We ran a calculation of effective masses (r2SCAN on HSE06+D3's structure, without spin-orbit coupling) on SbSeBr [Pnma, no. 62] and found that its mean hole mass is 0.69 mₑ, its density-of-states mass of the electrons is 0.97 mₑ, its electron mass in the lightest direction in r2SCAN is 0.23 mₑ, its electron mass in the heaviest direction is 0.61 mₑ, its electrons' distance to the next band at their edge is 0.46 eV and its density-of-states mass of the holes is 1.07 mₑ.
We ran r2SCAN+rVV10, averaged at 300 K on In3SCl [R3c, no. 161] and found that its mean hole mass is 1.75 mₑ.
When Pb2HgBr6 [P-1, no. 2] is calculated with r2SCAN, averaged at 300 K, the mean hole mass is 2.85 mₑ.
We ran r2SCAN, averaged at 300 K on TlBa2NbO6 [Fm-3m, no. 225] and found that its mean hole mass is 0.77 mₑ.
We ran r2SCAN+rVV10, averaged at 300 K on Cs2PbHgBr6 [Fm-3m] and found that its mean hole mass is 0.45 mₑ.
When InTeCl [P3m1, no. 156] is calculated with a calculation of effective masses (r2SCAN on HSE06+D3's structure, without spin-orbit coupling), the mean hole mass is 0.85 mₑ, the density-of-states mass of the electrons is 0.23 mₑ, the electron mass in the lightest direction is 0.17 mₑ, the electron mass in the heaviest direction is 0.49 mₑ, the electrons' distance to the next band at their edge is 2.63 eV and the density-of-states mass of the holes is 1.61 mₑ.
We ran r2SCAN, averaged at 300 K on α-RuP4 [P21/c] and found that its mean hole mass is 0.59 mₑ.
We ran r2SCAN, averaged at 300 K on Ga3BO6 [Cm, no. 8] and found that its mean hole mass is 8.97 mₑ.
When Tl2Sn2S3 [C2/c, no. 15] is calculated with r2SCAN+rVV10, averaged at 300 K, the mean hole mass is 0.77 mₑ.
When LiNbN2 [P6_3/mmc, no. 194] is calculated with r2SCAN, averaged at 300 K, the mean hole mass is 0.71 mₑ.
We ran a calculation of effective masses (r2SCAN on HSE06's structure, without spin-orbit coupling) on CuAlSn2P4 [I-4, no. 82] and found that its mean hole mass is 0.42 mₑ, its density-of-states mass of the electrons is 0.47 mₑ, its electron mass in the lightest direction is 0.24 mₑ, its electron mass in the heaviest direction is 0.34 mₑ, its electrons' distance to the next band at their edge is 0.25 eV and its density-of-states mass of the holes is 1.06 mₑ.
We ran r2SCAN, averaged at 300 K on YOBr [P4/nmm, no. 129] and found that its mean hole mass is 1.83 mₑ.
When Na2MoSe4 [I-42m, no. 121] is calculated with r2SCAN, averaged at 300 K, the mean hole mass is 0.93 mₑ.
We ran r2SCAN, averaged at 300 K on ScInS2Cl2 [Pmmn, no. 59] and found that its mean hole mass is 0.89 mₑ.
When 2H-MoTe2 [P6_3/mmc, no. 194] is calculated with r2SCAN, averaged at 300 K, the mean hole mass is 1.29 mₑ.
We ran r2SCAN+rVV10, averaged at 300 K on Cu2MoSe4 [I-42m, no. 121] and found that its mean hole mass is 0.952 mₑ.
When MoBTe3 [P-3m1, no. 164] is calculated with r2SCAN+D4, averaged at 300 K, the mean hole mass is 1.45 mₑ.
When BaPb2S3 [Immm, no. 71] is calculated with r2SCAN+rVV10, averaged at 300 K, the mean hole mass is 0.40 mₑ.
When Na3SbSe3 [P2_13, no. 198] is calculated with r2SCAN, averaged at 300 K, the mean hole mass is 5.60 mₑ.
We ran r2SCAN, averaged at 300 K on rock-salt LaP [Fm-3m, no. 225] and found that its mean hole mass is 0.379 mₑ.
We ran a calculation of effective masses (r2SCAN on HSE06's structure, without spin-orbit coupling) on Cd2SiO4 [I4/mmm, no. 139] and found that its mean hole mass is 1.45 mₑ, its density-of-states mass of the electrons is 0.28 mₑ, its electron mass in the lightest direction is 0.28 mₑ, its electron mass in the heaviest direction is 0.30 mₑ, its electrons' distance to the next band at their edge is 3.60 eV and its density-of-states mass of the holes is 3.64 mₑ.
We ran r2SCAN+rVV10, averaged at 300 K on suredaite (PbSnS3) and found that its mean hole mass is 0.69 mₑ.
When RaCd2As2 [I4/mmm, no. 139] is calculated with r2SCAN, averaged at 300 K, the mean hole mass is 0.21 mₑ.
We ran a calculation of effective masses (r2SCAN on HSE06's structure, without spin-orbit coupling) on HgAl2S4 [I-4] and found that its mean hole mass is 2.32 mₑ, its density-of-states mass of the electrons is 0.29 mₑ, its electron mass in the lightest direction is 0.25 mₑ, its electron mass in the heaviest direction is 0.42 mₑ, its electrons' distance to the next band at their edge is 1.48 eV and its density-of-states mass of the holes is 6.75 mₑ.